Task: estimate the r²SCAN+rVV10 result for AgAl5Te8 (P-42m).
Answer: specific heat at constant volume at 298 K 0.258 J/g·K

Q: What does r²SCAN give for B1 O9 Pr3 W1 (P6_3)?
A: The specific heat at constant volume at 298 K is 0.336 J/g·K.